LDA predicts that SrZn₂P (space group I4̄m2) has a mean density of states in a window of roughly ±0.2 eV centred on EF of 0.352 states/eV per atom and a ⟨vF⟩ of 5.602 10⁵ m/s.
TM predicts that AuCu₂Zn (space group I4/mmm) has a mean density of states in a window of roughly ±0.2 eV centred on EF of 0.285 states/eV per atom and a ⟨vF⟩ of 11.58 10⁵ m/s.
WC predicts that PtNi₂ (space group Cmcm) has a mean density of states in a window of roughly ±0.2 eV centred on EF of 1.500 states/eV per atom, a near-EF spin polarization of -64.97 % and a largest on-site spin moment of 0.748 Bohr magnetons.
PBEsol+U gives Ba₂TiTaO₆ (space group P4/mmm) (lattice fixed to that of Ba₂ZrTaO₆) a mean density of states in a window of roughly ±0.2 eV centred on EF of 0.252 states/eV per atom.